Calculated properties

orthorhombic Eu(BH4)2 [Pbcn] was studied in DFT (r2SCAN), where its electron effective mass equals 1.00 m₀. hexagonal BaSn3O4 [P-62c] was studied in DFT (r2SCAN), where its electron effective mass equals 0.64 m₀. Within DFT (r2SCAN), ussingite (Na2AlSi3O8(OH)) is found to have an electron effective mass of 0.51 m₀. Within r2SCAN+rVV10, monoclinic C8H8CuN4NaO2Se4 [P21/c] is found to have an electron effective mass of 14.00 m₀. Within DFT (r2SCAN), LiAg2VO4 [I-4] is found to have an electron effective mass of 0.78 m₀. tetragonal ordered Rb0.5Na0.5TlBr4 [I-4] was studied in r2SCAN+rVV10, where its electron effective mass equals 0.49 m₀. orthorhombic CaTi2IrO8 [Cmmm] was studied in DFT (r2SCAN), where its electron effective mass equals 2.40 m₀. triclinic SbP4O12 [P-1] was studied in DFT (r2SCAN), where its electron effective mass equals 2.40 m₀.